Calculated properties

| Formula | System | Theory | Remark | Length of the new H-Si bond in the product [Å] |
|---|---|---|---|---|
| otherwise bare Si(001)-(2×1) | reaction BH* → B* + H* (decomposition of an adsorbed fragment; the group's H moves to a surface Si atom that is bonded to its site) bridging neighbouring atoms of two dimers in one row (Si and Si), 2.36 nm² surface cell | r²SCAN+rVV10 | a state with two lone dangling bonds may have a lower, spin-polarized form; its electronic state is in doubt; the surface rearranged as it relaxed | 1.49 |